Calculated properties

r²SCAN predicts that Sr2Lu2Cu2Se3S3 in Cm has a shortest distance from Lu to its first shell of neighbours of 2.683 Å and a longest distance from Lu to its first shell of neighbours of 3.337 Å.